| Compound | Symmetry | System | Functional | Result |
|---|---|---|---|---|
| orthorhombic Fe7 Ni1 | Pmmm, No. 47 | - | DFT-PBEsol | DOS within ~0.2 eV of EF 1.187 states/eV per atom; DOS spin polarization near EF -9.61 %; Voigt–Reuss–Hill shear modulus 83.26 GPa; Hill Young's modulus EH 217.1 GPa; largest on-site spin moment 2.585 Bohr magnetons; VRH Poisson's ratio 0.304 |
| monoclinic C3H8ClNO4 | P2_1/c, No. 14 | at 4 GPa | rVV10 | average electron effective mass 1.70 m₀ |